Calculated properties

* outward diffusion of B at the W(110) surface, 1.8 B atoms/nm², from its most stable site up to 2.15 Å deep to that on the surface: rev-vdW-DF2 (remark: not checked against measurements; a lower route may have been missed) Ea (overall, without ZPE) 1.38 eV, zero-point energy correction to the barrier -0.05 eV, pre-exp. factor (300 °C) 1.2e+13 s⁻¹
* metathesis reaction SiBr4 + Ga(CH3)3 → SiBr3CH3 + Ga(CH3)2Br in the gas phase: ωB97X-D3(BJ) entropy change of the reaction at 298 K and 1 bar 12.1 J/(mol K), ZPE correction to ΔH_rxn 5.2 kJ/mol
* rutile GeO2 (P42/mnm) with Mo/(Mo+Ge) = 4.17% (1.5×10²¹ cm⁻³), periodic charge-neutral doping, pristine r2SCAN lattice constants, SOC not included: DFT-r2SCAN (remark: not checked against measurements) calculated average energy above EV of the second-lowest majority-spin defect band in the gap 2.01 eV, calculated bottom of the second-lowest majority-spin impurity band in the gap above the valence band edge 1.98 eV, calculated maximum energy of the second-lowest majority-spin in-gap impurity band above the VBM 2.04 eV, filling of the second-lowest majority-spin dopant-induced band in the gap 100 %, share on Mo of the second-lowest majority-spin impurity band in the gap 69 %, projected weight on the molybdenum dopant's neighbours of the second-lowest majority-spin impurity band in the band gap 21 %
* isolated Ga adatom on single-layer MoS2: HSE06//r2SCAN+rVV10 (remark: the same calculation in r2SCAN+rVV10 missed its lab check on barriers) minimum activation energy for surface diffusion by hopping 0.234 eV
* amorphous ternary oxide containing indium and gallium in a mole ratio of 1 to 2, O atom (neighbours In at 2.08 Å (which has 5 O), In at 2.09 Å (5 O), In at 2.15 Å (5 O)), pristine, quenched model 3, 1 eV broadening, energies calibrated against the measured ZnO peak: LAK with a full core hole on r2SCAN geometries (remark: not checked against measurements; a learned potential made the glass) O K-edge XAS peak cross-section (1st of 4 peaks) 1.04 Mb, O K-edge XANES peak height (absolute cross section, 2nd of 4 peaks) 0.59 Mb, σ_abs at the 3rd of 4 O K-edge peaks 0.63 Mb, absolute height of the 4th of 4 oxygen K-edge XAS peaks 0.38 Mb
* Ag [Fm-3m], substitutional Mg solute on the Ag site at a coherent (111) twin boundary: r2SCAN (VASP) Bader charge on Mg at the site closest to the fault plane 1.5 e, d_min(Mg–Ag) at the site closest to the fault plane 2.901 Å, Mg off-site displacement (site nearest the fault plane) 0.00 Å, Bader charge on Mg in the bulk-like region far from the fault 1.5 e, minimum Mg–Ag distance far from the fault plane 2.903 Å, off-center displacement of Mg far from the fault 0.00 Å
* vacant O site in amorphous In–Mg–Zn oxide (In:Mg:Zn = 3:1:2), mean of the values at the individual sites: DFT-r2SCAN (remark: a learned potential made the glass; probably too shallow; leaves out levels buried in the valence band, so may be too shallow; some of its traps are shallow in r2SCAN, and may ionise in a larger cell) occupied Kohn–Sham defect level relative to the CBM, q = 0 -0.52 eV
* oxidation of the Si–Si bond in the silicon cluster model SiH(SiH3)2-SiH3 by HO2⁻ in aqueous solution, +2 explicit H₂O, c(etchant) = 1 mol/L, stepwise oxidation, alternative to the most favorable path found: DLPNO-CCSD(T)/CBS//B3LYP-D4 plus ωB97M-V/SMD solvation (remark: this method missed its lab check) activation free energy at 25 °C (largest rise from the reactants or any earlier minimum) 53.0 kJ/mol
* H_i near the a-SiO2/1L-MoS2 interface, monolayer MoS2, 0.4 Å from interface 1, O CN = 1 at q = +1, H CN = 1 at q = -1: r2SCAN+rVV10 (remark: one site in one model; a metastable level in HSE06; includes a wider rearrangement of the stack; its depth differs with its charge; the same calculation in HSE06 missed its lab check) trap energy above the valence band of 1L MoS2, +1/0 transition 1.57 eV
* In-Lu co-doped wurtzite AlN with 8.33% In and 8.33% Lu on the cation sites, unstressed, one Al40In4Lu4N48 SQS, +P to −P along the lowest unconstrained path located, 48 f.u. switched: DFT-PBEsol (remark: not checked against measurements) energy barrier for polarization reversal 83.4 meV per formula unit
* Zn4SeS3 [P-43m], Ca on Zn's site, an ordered alloy: DFT-HSE06 nearest-neighbor Ca-S distance (charge state 0) 2.61 Å, Ca displacement from the ideal lattice site, charge state 0 0.10 Å
* amorphous InGaZnO_x (In/Ga/Zn molar ratio 2/1/3), In atom (bonded to 6 O; 3.54 Å from the defect) at an O vacancy (charge +2; the missing O was bonded to 3 In and 1 Zn; nearest metals Zn at 2.1 Å, In at 2.2 Å, In at 2.4 Å, In at 2.6 Å and In at 3.5 Å): DFT-r2SCAN (remark: not checked against measurements; a learned potential made the glass; includes a lasting rearrangement of the glass; without the cell's charged background, about 0.2 eV higher per unit of positive charge; with the core hole its sign may differ) initial-state In 1s core-level shift (CLS) from the mean In binding energy in the defect-free film -0.06 eV, initial-state ΔBE(In 1s) vs. the same atom without the defect 0.32 eV
* amorphous HfO2 with 6.7 OH per nm², intact adsorbed SnCl4, coverage 0.84 per nm²: r2SCAN on r2SCAN+rVV10 geometries (remark: one small patch, and a learned potential made the glass) adsorbate-induced vacuum level shift relative to the adsorbate-free surface 1.37 eV
* bare Ru(0001) surface, band of the in-plane vibration of H bonded to three Ru (the lower in wavenumber of 2 such; 3 modes per cell) at the reacting site before the step SiH2* → SiH* + H* (earlier: SiH4 dissociates at its bond to H, then the fragment gives H to the face), simulation cell of 1.0 nm²: rev-vdW-DF2 (remark: such values missed their lab check in r2SCAN+rVV10; one H had left the Si atom beforehand, which the equation doesn't show) intensity-weighted mean harmonic frequency 663 cm⁻¹
* HfN [Fm-3m], free-standing (110) slab, 1.12 nm thick,, number of atomic layers N = 7: RPBE on rescaled r2SCAN geometries DOS at EF 0.357 states/(eV atom)
* amorphous ternary oxide containing gallium and zinc in a mole ratio of 1 to 2, O atom (bonded to 1 Ga and 3 Zn; 2.86 Å from the defect) at an O vacancy holding two H (charge +2; as one H on metal and a hydroxyl; the missing O was bonded to 1 Ga and 3 Zn; nearest metals Ga at 1.7 Å, Zn at 2.1 Å, Zn at 2.3 Å, Zn at 2.9 Å and Ga at 3.4 Å): DFT-r2SCAN (remark: such values missed their lab check; a learned potential made the glass) oxygen-17 quadrupolar coupling C_Q 3.34 MHz, asymmetry parameter η of the electric field gradient tensor 0.84
* theta-Al2O3, V_O-Mg_Al associate, minimum-energy configuration at every charge state: DFT-HSE06 (remark: its two charges lie on unlike sites or axes; not checked against measurements) ε(+1/-1) − E_VBM at ΔV/V = -1.5% (hydrostatic) 3.745 eV, ε(+1/-1) − E_VBM at ΔV/V = +1.5% (hydrostatic) 3.794 eV, thermodynamic transition level ε(+1/-1) relative to the valence band maximum under -2% biaxial strain in the (001) plane 3.799 eV, thermodynamic transition level ε(+1/-1) relative to the valence band maximum under +2% biaxial strain in the (001) plane 3.767 eV, CTL (+1/-1) referenced to the valence band edge at -1% strain, uniaxial loading along [100] 3.784 eV, CTL (+1/-1) referenced to the valence band edge at +1% strain, uniaxial loading along [100] 3.756 eV
* a 2-atom Pd cluster on α-cristobalite SiO2(101) with 2.4 OSiMe3 and 2.4 OH per nm², lowest form found, unreacted with the surface: HSE06+D3(BJ)//r2SCAN+rVV10 (remark: the same calculation in r2SCAN+rVV10 missed its lab check; may include a change of the surface itself; an atom lies within the surface; rests on an intact structure that is metastable against reacting with the surface) island binding energy per atom with respect to well-separated adatoms (> 0 if bound) 0.12 eV, adatom detachment energy (one atom, final state an isolated adatom) 0.24 eV, per-atom atomisation energy of the adsorbed cluster into gas-phase atoms, leaving the clean slab 1.55 eV
* bare h-La2O3(0001), surface O atom (bonded to 3 La, and to Si of the adsorbate; 0.5 Å above the adsorbate-free surface's top heavy atom) beside reacted SiH2I2 (split into H2ISi (on La and O) and I (on La)), coverage 0.83 × 10¹⁴ cm⁻²: r2SCAN ΔSCF on r2SCAN+rVV10 geometries (remark: its lab check passed, but had no case like this; the substrate's O line converged slowly; other products may be lower) O 1s initial-state shift vs. the substrate line 1.63 eV
* a free-standing (111) film of 6 cation layers cut from polar orthorhombic (Pca21) HfO2, polar axis c, with 1 × (OH⁻ added on the positive face and H⁺ added on the negative face), doped with 2 La for Hf and 1 O vacancy per 45 Å² cell, dopants in the outermost cation layer at the polarization's negative face: r2SCAN+rVV10 (remark: not checked against measurements; includes a lasting rearrangement of the host) layer-resolved mean bond-vector change on doping, cation layer 1 from the positive polar surface 0.00 Å, layer-resolved mean bond-vector change on doping, cation layer 2 from the positive polar surface 0.00 Å, layer-resolved mean bond-vector change on doping, cation layer 3 from the positive polar surface 0.02 Å, layer-resolved mean bond-vector change on doping, cation layer 4 from the positive polar surface 0.11 Å, layer-resolved mean bond-vector change on doping, cation layer 5 from the positive polar surface 0.61 Å, layer-resolved mean bond-vector change on doping, cation layer 6 from the positive polar surface 0.80 Å
* 4H-SiC [P63mc], Mg on Si's site next to a vacancy of C, 4H polytype, charge -2, on the C site with 4 Si at 1.88 to 1.90 Å and the Si site with 4 C at 1.88 to 1.89 Å, atom: C with 3 Si at 1.81 to 1.82 Å and 1 Mg at 2.10 Å, 2.1 Å from the defect: DFT-r2SCAN (remark: the vacancy's electrons may be shared out unevenly) ground-state Bader charge of C -2.75 e, defect-induced change in the Bader charge on carbon -0.02 e
* gas-phase cleavage of rearranged NbCl5(C2H4)⁺ into the NbCl5⁺ cation and C2H4: ωB97M-V//ωB97X-D3(BJ) (remark: not checked against measurements) energy of dissociation at 0 K 1.22 eV
* zb-ZnO:In with In on 12.5% of cation sites and compensating cation vacancies on 6.25%, fully relaxed, single Zn39In6O48 SQS: DFT-PBEsol (remark: not checked against measurements) E − Ewz 23.3 meV per formula unit
* CHf [Fm-3m], solute In atoms, chemical potentials bounded by the elemental phases or spontaneous vacancy formation, competing compounds not considered: RPBE on r2SCAN geometries (remark: the same calculation in r2SCAN missed its lab check; this route is in doubt) activation energy for Hf-vacancy-mediated diffusion at equilibrium under Hf-rich conditions, referenced to the most stable site 10.54 eV, activation energy for Hf-vacancy-mediated diffusion at equilibrium under C-rich conditions, referenced to the most stable site 9.42 eV